First-principles data

the gas-phase dissociative electron attachment e⁻ + MoOCl(NEtMe) → MoO(NEtMe) + Cl⁻ was studied in r2SCAN-D4//ωB97X-D3(BJ) (remark: not checked against measurements; a ground state's spin is unsure), where its thermodynamic threshold (T = 0 K) equals 0.89 eV.